Simulation summary

Al2 Si1 Te6 (space group C2/c) by hybrid DFT (HSE06) => theoretical least direct gap 2.02 eV, theoretical band gap with spin-orbit coupling 1.88 eV, theoretical least direct gap with spin-orbit coupling 1.94 eV
S12A7 (space group I-4) by hybrid DFT (HSE06) => theoretical least direct gap 2.84 eV, theoretical band gap with spin-orbit coupling 2.83 eV
C7H9FN2O2 (space group P-1) by r2SCAN+rVV10 => electrons per atom (filled shells, C 2p) 2.6, band centre from the valence band top (filled shells, C 2p) -5.25 eV, electrons per atom (filled shells, H 1s) 0.7, band centre from the valence band top (filled shells, H 1s) -5.24 eV, electrons per atom (filled shells, O 2p) 4.4, band centre from the valence band top (filled shells, O 2p) -3.86 eV
Au1 K1 S3 (space group C2/c) by r2SCAN+rVV10 => electron density of states mass 2.7 m_e, effective density of conduction states at 300 K 1.1e+20 per cm³, distance to the next conduction band 0.43 eV, hole mass 1.7 m_e, hole density of states mass 3.7 m_e, effective density of valence states at 300 K 1.8e+20 per cm³
Y2AuZn7 (space group P-4m2) by DFT (r2SCAN) => bulk modulus 90 GPa
Ba1 Pd1 Sr4 (space group C2/m) by DFT (r2SCAN) => magnetic moment 0.0 μB per atom
Cu1 Ge4 Ir3 La2 (space group P-4m2) by DFT (r2SCAN) => unscreened plasma energy of free electrons 3.87 eV, least unscreened plasma energy over polarisations 1.93 eV, lowest plasmon 15.69 eV, plasmonic quality −ε1/ε2 at 633 nm 0.33, sunlight absorbed by an opaque piece 41 %, daylight through a 10 nm film 38 %
Ag1 Ga2 Mg1 (space group I4/mmm) by DFT (r2SCAN) => plasma frequency 7.53 eV, rms Fermi velocity 11.3 ×10⁵ m/s, resistivity times mean free path 10.3 ×10⁻¹⁶ Ω m², lowest plasma frequency 6.44 eV, highest plasma frequency 8.01 eV, resistivity times mean free path along best axis 9.36 ×10⁻¹⁶ Ω m²
Cr1 Mg1 O5 Si1 (space group C2/c) by r2SCAN+U => theoretical band gap 0.2 eV
Ga9 Ir2 La1 (space group P6/mmm) by DFT (r2SCAN) => magnetisation 0.009 T, spin polarisation at Fermi level 19 %
Ag1 Ir2 Y2 (space group Immm) by DFT (r2SCAN) => bulk modulus 123 GPa
In1 La2 Ni4 Sn3 (space group P-4m2) by DFT (r2SCAN) => absorption of a small sphere in water (400 to 700 nm) 21 μm²/μm³, absorption of a small sphere in water (700 to 1350 nm) 8.0 μm²/μm³
Ag1 S4 Te2 (space group C2/m) by r2SCAN+rVV10 => elastic constant (C11) 85.4 GPa, elastic constant (C12) 37.7 GPa, elastic constant (C13) 26.3 GPa, elastic constant (C22) 69.9 GPa, elastic constant (C23) 13.1 GPa, elastic constant (C33) 42.6 GPa
Ag1 B1 Pt3 (space group C2/m) by DFT (r2SCAN) => interband ε2 (3 eV) 9.0, interband ε2 (5 eV) 7.1
Ag1 Er1 Pb1 (space group P-62m) by DFT (r2SCAN) => states at the Fermi level per eV per atom of its element (Er 5d) 0.26, states at the Fermi level per eV per atom of its element (Ag 4d) 0.014, states at the Fermi level per eV per atom of its element (Pb 6s) 0.002, states at the Fermi level per eV per atom of its element (Pb 6p) 0.079
Ag2 Al1 Se4 Sr1 (space group I222) by r2SCAN+rVV10 => field gradient Vzz (Ag) 8.00 ×10²¹ V/m², field gradient's asymmetry (Ag) 0.78, field gradient Vzz (Sr) -1.77 ×10²¹ V/m², field gradient's asymmetry (Sr) 0.24, quadrupole coupling size (Sr) 13.1 MHz, highest NQR line (Sr) 2.17 MHz